First-principles data

Calculations on the gas-phase reaction Y(NEtMe)3 → Y(NEtMe)2 + NEtMe with PBE0-D3(BJ) yield a Y-N distance to the leaving ligand in the reactant of 2.161 Å, a total Wiberg-Mayer bond order to the leaving ligand of 0.87, a relaxed force constant of the bond that breaks of 210 N/m, a Bader charge on the leaving ligand in the reactant of -0.69 e and an electronic dissociation energy to unrelaxed fragments of 351 kJ/mol. With PBE0-D3(BJ), we obtain for the gas-phase reaction YCp3(NMe3) → YCp3 + NMe3 a Y-N distance to the leaving ligand in the reactant of 2.731 Å, a total Wiberg-Mayer bond order to the leaving ligand of 0.27, a relaxed force constant of the bond that breaks of 32 N/m, a Bader charge on the leaving ligand in the reactant of 0.03 e and an electronic dissociation energy to unrelaxed fragments of 97 kJ/mol.